Simulation summary

[r2SCAN+rVV10] monolayer boron phosphide on a polar monolayer of CuInP2Se6, 2×2 on 1×1 cells, the polar layer strained to fit, the polar layer's dipole away from boron phosphide, which lies on its side without the Cu (remark: not checked against measurements): interlayer binding energy per unit area = 14.18 meV/Å^2, van der Waals gap (distance between facing atomic planes) = 3.700 Å, electrostatic potential difference (top vacuum minus bottom vacuum) = -0.280 V, electron transfer from the polar layer to boron phosphide = -4.17 ×10¹² cm⁻²
[rev-vdW-DF2] bilayer of α-In2Se3-type In2Te3 (fourfold side down) on α-In2Se3-type In2Te3 (fourfold side up) sliding from AcBbA BaAcB to AcBbA CbBaC stacking, stacking order: bottom → top, anions: uppercase (remark: not checked against measurements; sensitive to the choice of valence shells): interlayer binding energy (in AcBbA CbBaC stacking) = 16.41 meV/Å²
[optB86b-vdW] 3-layer GaS with layers AbbA, BccB, AbbA from the bottom, anions on the capital-letter sites, stacking order: bottom → top, anions: uppercase (remark: not checked against measurements; this method probably binds layers somewhat too strongly): interlayer binding energy per interface = 19.22 meV/Å^2
[DFT (LDA)] bilayer of α-In2Se3-type Al2Se3 (fourfold side up) on α-In2Se3-type Al2Se3 (fourfold side down) sliding from AbBcA BcAaB to AbBcA CaBbC stacking, stacking order: bottom → top, anions: uppercase (remark: not checked against measurements; the LDA lacks long-range dispersion): interlayer binding energy (in AbBcA BcAaB stacking) = 9.18 meV/Å²